Computed values

Compound; Symmetry; Case; Method; Calculated band-gap energy [eV]
WPt8; I4/mmm; (001) surface, 3.9 Å film; DFT-HSE06; 0.00